Computed values

## RbSrTiNbO6 (Pm, monoclinic)
r²SCAN results
calculated direct band gap: 2.37 eV

## strontium silver antimonide (Sr2AgSb) (Fm-3m, cubic)
r²SCAN results
calculated direct band gap: 0.47 eV

## thallium indium thorium fluoride (TlInThF6) (P-6, hexagonal)
HSE06 results
calculated direct band gap: 3.44 eV
density ρ: 6.86 g/cm^3
E_compound − E_competing phases: 60 meV atom⁻¹

## rubidium lanthanum sulfide (RbLaS2) (R-3m, rhombohedral)
HSE06 results
calculated direct band gap: 3.74 eV